Q: What does GGA-PBEsol give for ZnSiSb2 (I-42d, no. 122) (temperature: 300)?
A: The lattice thermal conductivity along c at 300 K by the Boltzmann equation in PBEsol is 16.11 W/(m K).

Task: estimate the HSE result for Mg4Te3Se (P-4m2, no. 115).
Answer: calculated band gap 3.06 eV

Q: What does r²SCAN+rVV10 give for ZnAlBS4 (I-4)?
A: The lattice thermal conductivity in its best direction at 300 K by the Boltzmann equation in r2SCAN is 16.77 W/(m K).

Q: What does HSE give for InAgTeS (I212121, no. 24)?
A: The lattice thermal conductivity along a at 300 K by the Boltzmann equation in HSE06 is 0.87 W/(m K), the lattice thermal conductivity along b at 300 K by the Boltzmann equation in HSE06 is 0.94 W/(m K), the lattice thermal conductivity along c at 300 K by the Boltzmann equation in HSE06 is 0.93 W/(m K), the free path beyond which half of the heat is carried at 300 K by the Boltzmann equation in HSE06 is 41.8 nm, the mean lattice thermal conductivity with one isotope of each element at 300 K by the Boltzmann equation in HSE06 is 0.91 W/(m K) and the share of the heat-carrying phonons' scattering that is by four-phonon collisions at 300 K by the Boltzmann equation in HSE06 is 26.6 %.

Task: estimate the r²SCAN+rVV10 result for Mg5TeSe4 (I-4m2).
Answer: bulk modulus 48 GPa

Q: What does r²SCAN+rVV10 give for Cd2Zn2Te3S (C2)?
A: The volume is 28.6 Å³/atom.

Q: What does r²SCANh give for m-HfO2?
A: The net magnetic moment is 0.00 μB/atom.

When Mg3TeO6 (R-3) is measured, the density is 4.45 g/cm³ (single crystal, X-ray density, X-ray diffraction).
Q: What does r²SCAN+rVV10 give for Mg3TeO6 (R-3)?
A: The density is 4.53 g/cm³, the energy above competing phases is -47 meV/atom and the cohesive energy is 4.90 eV/atom.

Task: estimate the r²SCAN+rVV10 result for SnMgAg2Se2S2 (C2, no. 5).
Answer: net magnetic moment 0.00 μB/atom

Q: What does r²SCAN give for Zr2MgO5 (Cmcm, no. 63)?
A: The density is 4.42 g/cm³, the energy above competing phases is 56 meV/atom and the cohesive energy is 6.90 eV/atom.

Q: What does r²SCAN give for Pt2In2O7 (Fd-3m)?
A: The formation energy is -1.29 eV/atom.

Task: estimate the r²SCAN result for GdFe4B (P6/mmm).
Answer: density 8.18 g/cm³, energy above competing phases -7 meV/atom, cohesive energy 4.97 eV/atom and states at Fermi level 0.39 per eV per atom

Q: What does r²SCAN give for the (110) surface of Pt4Sr2As3 (I-4m2, no. 119)?
A: The work function is 3.79 eV.

Task: estimate the r²SCAN result for In8CoY2 (P4/mmm, no. 123).
Answer: shear modulus 36 GPa and Young's modulus 91 GPa

Q: What does r²SCAN give for Mg2Fe3Al (R-3m)?
A: The density is 4.44 g/cm³, the energy above competing phases is 141 meV/atom, the cohesive energy is 3.49 eV/atom and the states at Fermi level is 0.66 per eV per atom.

Q: What does r²SCAN give for Ni3LaBa2O7 (Pmmm, no. 47)?
A: The shear modulus is 66 GPa and the Young's modulus is 170 GPa.

Q: What does r²SCAN+rVV10, from the optical spectrum give for ZnScY (P4/nmm, no. 129)?
A: The plasma energy of the free electrons is 2.59 eV.

Q: What does r²SCAN give for chalcopyrite MgSiP2?
A: The lattice thermal conductivity in its best direction at 300 K by the Boltzmann equation in r2SCAN is 26.64 W/(m K).

Q: What does r²SCAN give for Mg2Cu3Si (P63/mmc)?
A: The phonon-limited resistivity at 300 K along the best direction in r2SCAN is 4.42 μΩ cm, the ratio of the highest to the lowest resistivity by direction in r2SCAN is 2.30, the phonon-limited resistivity at 77 K by Ziman's formula in r2SCAN is 0.77 μΩ cm, the rise of the phonon-limited resistivity with temperature at 300 K in r2SCAN is 0.390 % per K, the Drude lifetime of the electrons at 300 K in r2SCAN is 23.5 fs and the plasma energy in r2SCAN is 5.42 eV.

Q: What does r²SCAN+U+rVV10 give for spiroffite-type Co2Te3O8?
A: The shear modulus is 32 GPa and the Young's modulus is 81 GPa.

Task: estimate the strained cells' stresses (r²SCAN) result for ZnCu2SiSe2S2 (C2, no. 5).
Answer: longitudinal modulus, as AMSET was given it 126 GPa

Q: What does r²SCAN give for Ge3Si13 (P1, no. 1)?
A: The share of the positive part of the expansion at 300 K that modes with a negative Grüneisen parameter cancel, by r2SCAN is 14 % and the mean linear thermal expansion at 300 K in the full quasi-harmonic approximation by r2SCAN is 3.6 10⁻⁶/K.

Task: estimate the HSE result for Tl2HgSnS4 (I-42m).
Answer: least vertical distance from the electrons' band to the next, near its edge, in HSE06, up to 5 eV 1.53 eV

Task: estimate the r²SCAN+rVV10 result for SiTe (R3m).
Answer: net magnetic moment 0.00 μB/atom